{"formula": "Mo₃WSSe₇", "sg": "P3m1", "case": "vanadium substitutional on Mo (site 1 of 3), substituted fraction x = 1/12", "xc": "rVV10", "remark": "doubtful: the moment doesn't fit the electron count, so bands are partly filled on this k-mesh", "net spin magnetic moment per cell [μ_B]": 0.750, "largest local magnetic moment (spin contribution) [μ_B]": 0.299}
{"formula": "Mn6Fe3Co2Ni", "sg": "Cm", "xc": "r2SCAN", "volume [Å3/atom]": 10.1}
{"formula": "Ga₂Cu₄ZrSc", "sg": "P6̄m2", "case": "(112̄0)-oriented surface, t_film = 10.4 Å", "xc": "PET-MAD-S 1.6 (machine-learned potential)", "surface energy σ [J m-2]": 1.77}
{"formula": "Ga₆PdPtBa₂", "sg": "R3̄m", "case": "neutral Pd vacancy, supercell of 40 atoms", "xc": "HSE03", "density of states within about 0.4 eV of the Fermi energy [states/eV per atom]": 0.281}